* Sn₂Cu₃Ni₃ [R3̄m]: PET-OMat-S (machine-learned potential) energy of formation -0.06 eV/atom
* Fe₂BiScO₆ [R3]: PBE volume 11.9 Å³/atom
* AuAg2Sn [Ama2]: SevenNet-l3i5 (machine-learned potential) lowest optical phonon at the zone centre (negative if imaginary) 21.18 cm⁻¹
* ordered Mg₀.₂Hg₀.₈S [I4̄]: r2SCAN+D4 mean electron mass 0.08 m_e